We ran hybrid DFT (HSE06) on polar orthorhombic (Pca2_1) ZrO2, La on 6.25% of cation sites, Ga on 6.25% of cation sites, compensating O vacancies on 3.12% of O sites (stress-free, one quasi-random Zr28La2Ga2O62 cell) (remark: the polar phase is strongly distorted; linear only in small fields) and found that its mean static permittivity (at fixed strain) is 31.4, its static permittivity along the long axis a (at fixed strain) is 21.1, its static permittivity along b (at fixed strain) is 29.4 and its static permittivity along the polar axis c (at fixed strain) is 43.6. When polar orthorhombic (Pca21) ZrO2 with Mn on 6.25% of the cation sites and compensating vacancies on 3.12% of the O sites (stress-free, one quasi-random Zr30Mn2O62 cell) is calculated with r²SCAN+rVV10, the mean static permittivity (at fixed strain) is 24.7, the static permittivity along the long axis a (at fixed strain) is 21.0, the static permittivity along b (at fixed strain) is 25.5 and the static permittivity along the polar axis c (at fixed strain) is 27.7. When monoclinic (P21/c) HfO2 with Gd on 12.5% of the cation sites and compensating vacancies on 3.12% of the O sites (clamped to the polar phase's (001) plane at 0% biaxial strain, in its own lowest orientation, one quasi-random Hf28Gd4O62 cell) is calculated with r²SCAN+rVV10 (remark: not checked against measurements), the mean static permittivity (at fixed strain) is 17.2, the static permittivity normal to the film (at fixed strain, with its long axis along the film's normal and its twofold axis in the film's plane) is 15.1, the mean optical permittivity is 4.50, the lowest principal static permittivity (at fixed strain) is 14.8, the middle principal static permittivity (at fixed strain) is 18.1 and the highest principal static permittivity (at fixed strain) is 18.7. We ran r²SCAN+rVV10 on polar orthorhombic ZrO2 (space group 29) with cation-site Ba at 6.25% and compensating O vacancies on 3.12% of the O sublattice ((001) film at +2% biaxial strain, one quasi-random Zr30Ba2O62 cell) (remark: not checked against measurements) and found that its mean static permittivity (at fixed strain) is 29.6, its static permittivity normal to the film (at fixed strain) is 32.9, its mean optical permittivity is 4.95, its static permittivity along the long axis a (at fixed strain) is 25.3, its static permittivity along b (at fixed strain) is 30.6 and its static permittivity along the polar axis c (at fixed strain) is 32.9. We ran DFT (LDA) on ZrO2 in the tetragonal P42/nmc structure with Mg replacing 3.12% of the cations, charge-balanced by vacancies on 1.56% of the O sites (clamped to the polar phase's (111) plane at -1% biaxial strain, in its own lowest orientation, one quasi-random Zr31MgO63 cell) (remark: the same calculation in r2SCAN+rVV10 missed its lab check) and found that its mean static permittivity (at fixed strain) is 39.3, its static permittivity normal to the film (at fixed strain, with its fourfold axis at about 55° to the film's normal) is 44.6, its lowest principal static permittivity (at fixed strain) is 21.1, its middle principal static permittivity (at fixed strain) is 40.4 and its highest principal static permittivity (at fixed strain) is 56.5. When the polar Pca2₁ phase of ZrO2 with 12.5 cat.% Te (stress-free, one quasi-random Zr28Te4O64 cell) is calculated with DFT (LDA), the mean static permittivity (at fixed strain) is 28.1, the static permittivity along the long axis a (at fixed strain) is 27.9, the static permittivity along b (at fixed strain) is 30.2 and the static permittivity along the polar axis c (at fixed strain) is 26.1. We ran DFT (r2SCAN) on ZrO2 in the tetragonal P42/nmc structure with Y replacing 6.25% of the cations, charge-balanced by vacancies on 1.56% of the O sites (clamped to the polar phase's (111) plane at +1% biaxial strain, in its own lowest orientation, one quasi-random Zr30Y2O63 cell) (remark: the same calculation in r2SCAN+rVV10 missed its lab check; the tetragonal cell is distorted, and is tetragonal only on average) and found that its mean static permittivity (at fixed strain) is 40.2, its static permittivity normal to the film (at fixed strain, with its fourfold axis at about 55° to the film's normal) is 32.7, its lowest principal static permittivity (at fixed strain) is 20.6, its middle principal static permittivity (at fixed strain) is 40.9 and its highest principal static permittivity (at fixed strain) is 59.0. We ran r²SCAN+rVV10 with PBEsol's Born charges and ε∞ on a rutile cell of 12 TiO2 formula units with 2 Ti replaced with Sc and 1 O atom removed (lowest arrangement found, stress-free, space group Pm, the ideal rutile cell's axes a ≤ b, single domain at 0 K and fixed strain) (remark: this method missed its lab check; the rutile cell can't hold a distortion that may lower it; the cell is polar, so this may be a frozen ferroelectric's response; undoped rutile TiO2 comes out much too soft) and found that its mean static permittivity is 62.5, its static permittivity along a is 54.6, its static permittivity along b is 54.6 and its static permittivity along c is 78.2. When polar orthorhombic (Pca2_1) Hf0.5Zr0.5O2, Y on 6.25% of cation sites, Ga on 6.25% of cation sites, compensating O vacancies on 3.12% of O sites (stress-free, one quasi-random Hf14Zr14Y2Ga2O62 cell) is calculated with hybrid DFT (HSE06) (remark: the cell is held, and may deform if free), the mean static permittivity (at fixed strain) is 24.3, the static permittivity along the long axis a (at fixed strain) is 20.7, the static permittivity along b (at fixed strain) is 23.9 and the static permittivity along the polar axis c (at fixed strain) is 28.4. We ran r²SCAN+rVV10 on polar orthorhombic Hf0.5Zr0.5O2 containing Si on 6.25% of cation sites and uncompensated V_O on 1.56% of O sites (stress-free, one quasi-random Hf15Zr15Si2O63 cell) (remark: not checked against measurements) and found that its mean static permittivity (at fixed strain) is 25.7, its mean optical permittivity is 4.87, its static permittivity along the long axis a (at fixed strain) is 19.0, its static permittivity along b (at fixed strain) is 27.3 and its static permittivity along the polar axis c (at fixed strain) is 30.8. We ran DFT-PBEsol on P21/c HfO2 with 3.12% of the cations replaced by Sr, charge-balanced by O vacancies at 1.56% site concentration (clamped to the polar phase's (111) plane at +2% biaxial strain, in its own lowest orientation, one quasi-random Hf31SrO63 cell) (remark: not checked against measurements) and found that its mean static permittivity (at fixed strain) is 19.3, its static permittivity normal to the film (at fixed strain, with its long axis at about 55° to the film's normal, its twofold axis at about 55° to the film's normal and the normal within its obtuse angle) is 20.4, its mean optical permittivity is 5.05, its lowest principal static permittivity (at fixed strain) is 16.1, its middle principal static permittivity (at fixed strain) is 20.7 and its highest principal static permittivity (at fixed strain) is 21.1. When P21/c ZrO2 with 6.25% of the cations replaced by Al, charge-balanced by O vacancies at 1.56% site concentration (clamped to the polar phase's (111) plane at +3% biaxial strain, in its own lowest orientation, one quasi-random Zr30Al2O63 cell) is calculated with r²SCAN+rVV10 (remark: not checked against measurements), the mean static permittivity (at fixed strain) is 21.1, the static permittivity normal to the film (at fixed strain, with its long axis at about 55° to the film's normal, its twofold axis at about 55° to the film's normal and the normal within its obtuse angle) is 20.1, the mean optical permittivity is 4.88, the lowest principal static permittivity (at fixed strain) is 17.6, the middle principal static permittivity (at fixed strain) is 21.2 and the highest principal static permittivity (at fixed strain) is 24.6.